[a mean-field microkinetic model on r2SCAN+rVV10//rev-vdW-DF2 (worse than guessing on published processes)] thermal atomic layer deposition of Mo on Mo(110) from MoF5 and B2H6, with MoF5 dosed first, doses: 10 Pa for 2 s then 100 Pa for 10 s, with 5 s purges (remark: this model missed its lab check; self-limited growth; growth that counts as self-limited may still rise with the dose): net growth per cycle (GPC) of Mo at 300 °C = 0.69 atoms/nm², net growth per cycle (GPC) of Mo at 400 °C = 2.8 atoms/nm²